Calculated properties

1. Ge:Bi (Fd-3m, [Bi] = 8.1×10²⁰ cm⁻³, 1.85% of Ge sites), periodically doped with neutral impurities, r2SCAN cell parameters from before doping, excluding SOC, CB edge read at the L point: TASK on r²SCAN geometries (remark: the same calculation in HSE06 missed its lab check; the band edge that is followed isn't the host's outermost in this method) theoretical ΔEg on doping (host-like band edges) -0.065 eV
2. gaseous Ru(C4H6)(CO)2, name: (butadiene)dicarbonylruthenium: ωB97X-D3(BJ) zero point energy (ZPE) 2.891 eV
3. layered hexagonal (held flat) Al0.75Sc0.25N with Ga on 8.33% of the cation sites, clamped to the wurtzite phase's (0001) plane at -1% biaxial strain, one quasi-random Al32Sc12Ga4N48 cell: LDA (remark: not checked against measurements) unit-cell dimension a 3.172 Å, cell length c 4.490 Å
4. the reaction MoO2(C2H5)Br* + H* → MoO2Br* + C2H6* on Mo(110): RPBE//rev-vdW-DF2 (remark: this method puts whole depositions too far uphill) ΔEr (each adsorbed species calculated separately) 0.07 eV
5. amorphous indium gallium zinc oxide with an atomic ratio of In:Ga:Zn = 2:2:1, O atom (bonded to 2 Ga and 1 Zn at 1.86 to 2.01 Å) (the lower in coupling of 2 such), undefected host, quenched structure no. 1: r²SCAN with semicore states (remark: such values missed their lab check; a learned potential made the glass) nuclear quadrupole coupling constant C_Q of ¹⁷O 5.32 MHz
6. m-phase HfO₂ (P21/c) with a titanium content of 6.25% of all cations, epitaxial constraint: polar phase (001), biaxial strain +1%, orientation of lowest energy for this phase, 1 SQS, Hf₃₀Ti₂O₆₄: r2SCAN (remark: not checked against measurements) pseudocubic short-axis length 5.061 Å, bpc (apc ≤ bpc ≤ cpc) 5.223 Å, longest cell edge in the pseudocubic setting 5.295 Å
7. the reaction Rh(CH2CHCH2)3(g) + 29/3 O2(g) → Rh(s) + 9 CO2(g) + 37/6 H2(g) + 4/3 H2O(g): CCSD(T) with measured sublimation enthalpies enthalpy of reaction at 298 K -42.79 eV
8. first transition state in the aqueous cleavage of the Si-N bond of Si(NH2)2-NH in the ring Si(NH2)2NH(SiH2NH) (a cluster model of silicon nitride) by acid hydrolysis with H3O⁺, 3 further explicit waters, etchant at 1 mol/L, associative path; at this point: Si-O forms: B3LYP-D4/C-PCM Si–N distance to the leaving group 1.745 Å, imaginary frequency (absolute value) 77 cm⁻¹, r(Si–O, forming) 2.495 Å, ∠(incoming group···central atom–leaving group) 83 deg
9. corundum-type gallium oxide, point defect Zr(Ga), +1 charge state, excluding phonon scattering by free carriers, isotropic average: PBEsol (partly with r²SCAN force constants) + T-matrix and Boltzmann transport (remark: the same calculation in r2SCAN missed its lab check on dopants that give free carriers; the defect's scattering is probably a little low) defect concentration at which κ_latt(300 K) is 10% below its defect-free value 1.4e+20 cm^-3
10. gaseous Si(iBu)Cl3⁻, doublet, anion of: trichloro(isobutyl)silane: ωB97X-D3(BJ) widest angle at silicon between two Si–Cl bonds 158 deg
11. polar orthorhombic HfO₂ with Sn substituting for 25% of the cations, 0 GPa, one Hf₂₄Sn₈O₆₄ quasirandom supercell, spatially uniform +P to −P switching, cross-plane oxygen motion through Pbcm: PBEsol (remark: not checked against measurements) energy barrier to polarisation reversal, ΔEb 167.6 meV per formula unit, reaction energy of polarization switching, E_final − E_initial, without dopant rearrangement 1.2 meV per formula unit, half of the polarisation reversal 2P_s along the c-axis 75.7 μC cm⁻²
12. a single Rh adatom on Cu(111), unreacted with the surface: r²SCAN+rVV10 (remark: this method missed its lab check) energy required to remove the adatom from the surface to vacuum as a free atom 3.47 eV
13. hexagonal tantalum nitride [#187], WC-type, [0001] tension under a constant hydrostatic pressure of 8 GPa, other stress components relaxed, stress and strain relative to the hydrostatic state: r2SCAN (remark: past the first instability in r2SCAN) lateral strain normal to both the tensile axis and [21̄1̄0] at 32.5% elongation -2.5 %, lateral strain normal to both the tensile axis and [21̄1̄0] at 35% elongation -2.6 %, lateral strain normal to both the tensile axis and [21̄1̄0] at 37.5% elongation -2.9 %
14. w-AlN:Sc with Sc at 41.7% of cation sites, (0001) growth plane, 0% biaxial strain, one quasi-random Al₂₈Sc₂₀N₄₈ simulation cell, free of domain walls: LDA (remark: not checked against measurements; functionals disagree widely) piezoelectric tensor component e33 3.53 C/m²
15. an isolated pair of neutral N and V atoms, lowest electronic state found, relative to the separate atoms: scalar-relativistic r²SCAN (remark: not checked against measurements) V(r = 0.1 Å) 11619.9 eV, V(r = 0.125 Å) 8128.2 eV, V(r = 0.15 Å) 5956.5 eV, V(r = 0.2 Å) 3453.7 eV, V(r = 0.25 Å) 2144.9 eV, V(r = 0.3 Å) 1413.3 eV
16. Hf₀.₅Zr₀.₅O₂ on Si(001) with an interfacial SiO₂ layer, Si atom (bonded to 4 O at 1.62 to 1.64 Å; 1.8 Å into the amorphous SiO2 from the Si/SiO2 interface at the channel's upper face) in a stack: HSE06 (remark: one small model of the interface) ground-state IAO charge of Si 1.83 e
17. H₂S/GaSb(110) adsorption system with a bare substrate, molecular adsorption, coverage 0.63 nm⁻²: rev-vdW-DF2//r²SCAN+rVV10 (remark: the same calculation in r2SCAN+rVV10 missed its lab check) ΔE_ads (negative means binding) -0.67 eV
18. heavily Si-doped In₂O₃ (Ia-3) with 3.12% substitution on the In sublattice (9.5×10²⁰ cm⁻³), r2SCAN cell dimensions of the dopant-free crystal, periodic neutral dopants on 6-coordinate sites with O ligands, local point group -3, spin-orbit effects excluded: LAK on r²SCAN geometries (remark: not checked against measurements; another form is close in energy, and other methods may prefer it) doping-induced valence band edge shift (aligned at the host cores) 0.011 eV, VBM spectral weight 88 %, fraction of the valence band edge state on silicon 0.0 %, ΔEC on doping (host-core aligned) -0.075 eV, Bloch character retained by the conduction band edge 98 %, Si share of the CB edge 1.1 %
19. N-doped Pca2₁ Hf₀.₅Zr₀.₅O₂ with N substituting on 6.25% of the anion sublattice and compensating O vacancies on 3.12% of O sites, fully relaxed, one Hf₁₆Zr₁₆O₅₈N₄ SQS, uniform switching through the tetragonal P4_2/nmc structure: HSE06 on r²SCAN+rVV10 geometries (remark: not checked against measurements; the reversed state isn't stable) energy barrier to attain the tetragonal phase 19.8 meV per formula unit
20. 180° polarization domain wall on (112̄0) in wurtzite-structure ZnO, armchair inversion domain boundary, +5% biaxial strain perpendicular to the c axis: r²SCAN+rVV10 (remark: not checked against measurements) domain wall formation energy (DWE) 129.5 mJ/m², domain-wall migration barrier per unit area 47.6 mJ/m², depinning field for rigid motion of the whole domain wall at 0 K 6.5 MV/cm, polarisation difference between the two domains separated by the wall 122.4 μC cm⁻²
21. Y-doped layered hexagonal GaN (16.7% of cation sites, layers held flat), zero pressure, one Ga₄₀Y₈N₄₈ SQS: r2SCAN (remark: the same calculation in HSE06 missed its lab check) theoretical VBM–CBM gap (counting any defect levels) 1.6 eV
22. orthorhombic Hf0.5Zr0.5O2(100) on amorphous SiO2, O atom (bonded to 3 Si at 1.75 to 1.82 Å; 4.5 Å from the defect's centre; 5.1 Å into the amorphous SiO2 from the interface) at an O vacancy (charge +2; 3.3 Å into the amorphous SiO2 from the interface) in a stack: PBEsol ΔSCF on HSE06 geometries (remark: atoms' shifts narrowly missed their lab check; one small model of the interface; the alloy is an ordered stand-in) defect-induced shift in the O 1s binding energy of the same atom 2.82 eV, contribution of initial-state effects to the oxygen 1s XPS shift compared with the same atom without the defect 3.20 eV, final-state relaxation contribution to the O 1s BE shift vs. the same atom with no defect -0.38 eV
23. a-Si₃N₄ surface model with 4.3 NH₂ sites and 4.3 NH sites per nm², etch step (*N)3Si(NH2) + HF(g) + H2O(g) → (*N)2SiF(NH2) + *NH + H2O(g) (HF breaking the Si-N back bond, with H2O as the proton's relay), Si center with Si-N distances of 1.73, 1.73, 1.79 and 1.79 Å before reaction, 1.79 Å bond cleaved, 1.16 nm² simulation cell: transition-state theory on HSE06-D3(BJ)//r²SCAN+rVV10 (remark: r2SCAN+rVV10 missed its lab check on barriers; a higher saddle may lie on the way; a lower path may exist; its edge-sharing tetrahedra may be unusually reactive; one patch of a glass that a learned potential made; one site of one small amorphous model; the surface is metastable, as it has a lower form) log10 of the elementary-step rate constant in s⁻¹ from the adsorbed state at T = 25 °C -10.5, log10 of the elementary-step rate constant in s⁻¹ from the adsorbed state at T = 250 °C -0.3, log10 of the elementary-step rate constant in s⁻¹ from the adsorbed state at T = 600 °C 5.2
24. α-cristobalite SiO2(101) with 4.9 single silanols per nm², reaction O-H* + SiPh(OMe)3 → O-Si(OMe)3* + C6H6 (first ligand exchange), 1.63 nm² cell: ωB97M-V//r²SCAN+rVV10 (remark: r2SCAN+rVV10 missed its lab check on barriers) Ea from the adsorbed state 1.91 eV, transition-state energy relative to the separated reactants 0.74 eV, reverse barrier from the adsorbed products 3.02 eV, overall kinetic barrier for reaction and desorption (largest cumulative climb between any state and a later one) 1.91 eV
25. InGaZnO₄ (amorphous), O atom (bonded to 2 In and 1 Zn; 3.62 Å from the defect) at an O vacancy holding two H (charge +2; as one H on metal and a hydroxyl; the missing O was bonded to 2 In and 1 Zn; nearest metals In at 2.0 Å, In at 2.3 Å, Zn at 2.7 Å, Ga at 3.4 Å and Ga at 3.6 Å): LAK on r²SCAN geometries (remark: such values missed their lab check; a learned potential made the glass; the structure isn't a minimum in HSE06) nuclear quadrupole coupling constant C_Q of ¹⁷O 5.15 MHz
26. gas-phase dissociation (SiMe2O)3⁺ → C6H17O3Si3 (SMILES [CH2][Si]1(C)O[Si](C)(C)O[Si](C)(C)O1) + H⁺, parent molecule: hexamethylcyclotrisiloxane: ωB97M-V//ωB97X-D3(BJ) (remark: not checked against measurements) dissociation energy at 0 K 8.64 eV
27. Si(100)-(2×1), with one OH and one H on each dimer, and every OH on the same side of the row, etch step (*Si)2(*SiH)Si(OH) + HF(g) → (*Si)2SiF(OH) + *SiH2 (HF breaking the Si-Si dimer bond), 1.18 nm² cell: RPBE//r²SCAN+rVV10 (remark: r2SCAN+rVV10 missed its lab check on barriers; a higher saddle may lie on the way; a lower path may exist) Ea from the adsorbed state 1.92 eV, transition-state energy relative to the separated reactants 1.48 eV, reverse activation energy 2.32 eV
28. cubic diamond (carbon), point defect Rh(C), [defect] = 1×10²⁰ cm⁻³, q = +1, ignoring scattering from mobile carriers: r²SCAN + T-matrix and Boltzmann transport (remark: this method missed its lab check on dopants that give free carriers) ⟨τph-def⁻¹⟩ at 4 THz (IFC perturbation only) 0.13 ns⁻¹, ⟨τph-def⁻¹⟩ at 6 THz (IFC perturbation only) 0.71 ns⁻¹, ⟨τph-def⁻¹⟩ at 8 THz (IFC perturbation only) 2.6 ns⁻¹, ⟨τph-def⁻¹⟩ at 12 THz (IFC perturbation only) 37 ns⁻¹, ⟨τph-def⁻¹⟩ at 16 THz (IFC perturbation only) 150 ns⁻¹, ⟨τph-def⁻¹⟩ at 24 THz (IFC perturbation only) 92 ns⁻¹
29. polar orthorhombic Hf₀.₅Zr₀.₅O₂ with Ce substituting for 6.25% of the cations, film orientation (001), -2% biaxial strain, Hf₁₅Zr₁₅Ce₂O₆₄ simulation cell, one quasi-random structure: r²SCAN+rVV10 V/N_cation 33.10 Å³, average anion off-centring along the polar direction, relative to the fluorite sites 0.293 Å, average biaxial film stress σf (compressive negative) -9.8 GPa
30. Cl on O's site in amorphous Ga-Zn oxide (Ga:Zn = 1:2), at an O site originally bonded to Zn at 1.90 Å, Zn at 1.92 Å, Zn at 1.95 Å, Zn at 2.04 Å, Fermi level at the conduction band minimum, against ½Cl2 and ½O2: HISS (remark: a learned potential made the glass; not checked against measurements; one site in one model) energy required to form the defect in charge state -1 2.50 eV
31. acid dissociation [In(C₂HO₄)(H₂O)₆]²⁺ ⇌ [In(C₂O₄)(H₂O)₄]⁺ + 2 H₂O + H⁺ in water, ligand, in any protonation state: oxalate: PBE0-D3(BJ)/SMD//B3LYP-D4 with 12 explicit outer waters (remark: the same calculation in ωB97M-V/SMD missed its lab check; the method's mean absolute error on like measurements is 2.2 log units) ionisation constant pKa at 25 °C -10.3
32. the aqueous cleavage of the Si-N bond of Si(NH2)2F-NHSiH3 (a cluster model of silicon nitride) by HF with H3O⁺, 3 further explicit waters, etchant at 1 mol/L, its parts already together, associative path: ωB97M-V/C-PCM//B3LYP-D4 (remark: this method missed its lab check) ΔG(separated reactants → reactant complex) at 25 °C -13.8 kJ mol⁻¹, ΔG‡(TS1) relative to separated reactants (Si–F formation + 3 H transfers, 25 °C) -11.6 kJ mol⁻¹, Gibbs free energy of the first intermediate (adduct) relative to the separated reactants at 25 °C -106.2 kJ mol⁻¹, ΔG(separated reactants → transition state 2) for forming the Si–O bond at 25 °C -90.3 kJ mol⁻¹, Gibbs free energy of the second intermediate (adduct) relative to the separated reactants at 25 °C -123.9 kJ mol⁻¹, ΔG(separated reactants → adduct IM3) at 25 °C -95.0 kJ mol⁻¹